| Crystal | Symmetry | Theory | Result |
|---|---|---|---|
| KHoC2O6 | C2/c, no. 15 | DFT-r2SCAN | electron Fröhlich coupling constant 4.80; binding energy of the electron polaron 263 meV; effective mass of the electron polaron 4.7 m_0; Fröhlich α (holes) 8.22; mean LO phonon frequency ω_LO 52 meV |
| WScN3 | P21/m, no. 11 | DFT-r2SCAN | electron Fröhlich coupling constant 0.911; binding energy of the electron polaron 68 meV; effective mass of the electron polaron 0.62 m_0; Fröhlich α (holes) 1.13; polaron binding energy for holes 84 meV; mean LO phonon frequency ω_LO 75 meV |
| Ge3As4 | P-43m | DFT-r2SCAN | electron Fröhlich coupling constant 0.047; binding energy of the electron polaron 1.4 meV; effective mass of the electron polaron 0.30 m_0; Fröhlich α (holes) 0.055; polaron binding energy for holes 1.6 meV; hole effective mass including the polaron correction 0.34 m_0 |
| BiSb3Te6 | Cm | r2SCAN+rVV10 and r2SCAN | electron Fröhlich coupling constant 0.220; binding energy of the electron polaron 3.4 meV; effective mass of the electron polaron 0.12 m_0; Fröhlich α (holes) 0.207; polaron binding energy for holes 3.2 meV; hole effective mass including the polaron correction 0.11 m_0 |
| TbH2Br | R-3m | r2SCAN+rVV10 and r2SCAN | electron Fröhlich coupling constant 1.06; binding energy of the electron polaron 87 meV; effective mass of the electron polaron 0.83 m_0; Fröhlich α (holes) 0.722; polaron binding energy for holes 58 meV; hole effective mass including the polaron correction 0.33 m_0 |
| RbSm3F10 | Fm-3m | DFT-r2SCAN | electron Fröhlich coupling constant 5.62; Fröhlich α (holes) 16.2; mean LO phonon frequency ω_LO 45 meV |
| HfZnN2 | I-42d, no. 122 | DFT-r2SCAN | electron Fröhlich coupling constant 0.766; binding energy of the electron polaron 59 meV; effective mass of the electron polaron 0.71 m_0; mean LO phonon frequency ω_LO 77 meV |
| corundum-type diindium trioxide | R-3c, no. 167 | DFT-r2SCAN | electron Fröhlich coupling constant 0.879; binding energy of the electron polaron 60 meV; effective mass of the electron polaron 0.22 m_0; mean LO phonon frequency ω_LO 68 meV |
| ordered Bi2Se1.5S1.5 | Pmc21, no. 26 | r2SCAN+rVV10 and r2SCAN | electron Fröhlich coupling constant 1.14; binding energy of the electron polaron 26 meV; Fröhlich α (holes) 1.28; polaron binding energy for holes 28 meV; hole effective mass including the polaron correction 0.92 m_0; mean LO phonon frequency ω_LO 22 meV |
| Al2Mg3Se6 | R3, no. 146 | r2SCAN+rVV10 and r2SCAN | electron Fröhlich coupling constant 0.744; binding energy of the electron polaron 29 meV; effective mass of the electron polaron 0.29 m_0; Fröhlich α (holes) 2.14; polaron binding energy for holes 86 meV; hole effective mass including the polaron correction 3.1 m_0 |
| SrSe2 | I4/mcm | r2SCAN+rVV10 and r2SCAN | electron Fröhlich coupling constant 1.26; binding energy of the electron polaron 28 meV; effective mass of the electron polaron 0.57 m_0; Fröhlich α (holes) 1.23; polaron binding energy for holes 27 meV; hole effective mass including the polaron correction 0.58 m_0 |
| HfEr2S5 | Pnma, no. 62 | DFT-r2SCAN | electron Fröhlich coupling constant 1.17; binding energy of the electron polaron 42 meV; effective mass of the electron polaron 0.87 m_0; Fröhlich α (holes) 1.06; polaron binding energy for holes 38 meV; hole effective mass including the polaron correction 0.69 m_0 |
| strontium tetrahydroborate | Pbcn, no. 60 | DFT-r2SCAN | electron Fröhlich coupling constant 5.05; binding energy of the electron polaron 188 meV; effective mass of the electron polaron 4.2 m_0; Fröhlich α (holes) 5.86; mean LO phonon frequency ω_LO 35 meV |
| BiAuCaBa | F-43m, no. 216 | r2SCAN+rVV10 and r2SCAN | electron Fröhlich coupling constant 0.249; binding energy of the electron polaron 3.7 meV; effective mass of the electron polaron 0.15 m_0; Fröhlich α (holes) 0.331; polaron binding energy for holes 5.0 meV; hole effective mass including the polaron correction 0.31 m_0 |
| ordered Mg0.5Cd0.5S | R3m, no. 160 | DFT-r2SCAN | electron Fröhlich coupling constant 0.741; binding energy of the electron polaron 32 meV; effective mass of the electron polaron 0.25 m_0; Fröhlich α (holes) 1.57; polaron binding energy for holes 68 meV; hole effective mass including the polaron correction 1.3 m_0 |
| CeBaN2 | P63/mmc, no. 194 | DFT-r2SCAN | electron Fröhlich coupling constant 1.16; binding energy of the electron polaron 66 meV; effective mass of the electron polaron 0.80 m_0; Fröhlich α (holes) 1.35; polaron binding energy for holes 77 meV; hole effective mass including the polaron correction 1.2 m_0 |